Simulation summary

Crystal & System & Method & Remark & Result \\
\hline
the reaction CH2CHCCHCHCHC* → CHCHCCHCHCHC* + H* on Rh(111) & - & optB88-vdW//rev-vdW-DF2 & not checked against measurements & ΔE of reaction with adsorbates at infinite separation -0.03 eV \\
reaction Ti(N(CH3)2)3(NH3)(Cp)* → Ti(N(CH3)2)2(NH3)(Cp)* + N(CH3)2* on N/Ti-terminated TiN(100) & - & optB88-vdW//rev-vdW-DF2 & this method puts whole depositions too far uphill & ΔE of reaction with adsorbates at infinite separation -0.41 eV \\
pristine Pt(111) & reaction [C2H3O2]* + MoCl5 → Cl* + [C2H3O2]MoCl4* at a full inhibitor layer of acetic acid (bound by AcOH → C2H3O2* + ½ H2; 7.2 per nm²), less one molecule per cell,, 1.67 nm² cell & rev-vdW-DF2//r2SCAN+rVV10 & not checked against measurements; a product has no bond to the surface, and might desorb & reaction energy to the adsorbed products, relative to the separated reactants -1.47 eV \\
SiClCH₃* → CH₃* + SiCl* on hex. MoSi₂(10-11) (Si-term.) & - & optB88-vdW//rev-vdW-DF2 & not checked against measurements & ΔE of reaction with adsorbates at infinite separation -0.04 eV \\